Q: What does PBEsol give for the neutral v_Ta defect (site 1 of 3) in Ta₃WMo₃ (R3m, No. 160) (28-atom simulation cell, with respect to the elemental phases)?
A: The formation energy E_f is 4.4 eV.

Task: estimate the PET-OMat-S (machine-learned potential) result for the neutral v_P defect (site 2 of 3) in In₃P₂Sb (P2, No. 3) (24-atom simulation cell, with respect to the elemental phases).
Answer: formation energy E_f 1.8 eV